zinc blende MgSe (F-43m), Er_{Mg} center, 1 of 27 replaced
functional: PBEsol
remark: doubtful
total spin magnetic moment of the cell: 2.25 μB
maximum local spin moment: 2.255 μB

scheelite-type WBaO4, In_{W} center, 1 of 8 replaced
functional: r2SCAN
total spin magnetic moment of the cell: 3 μB
maximum local spin moment: 0.647 μB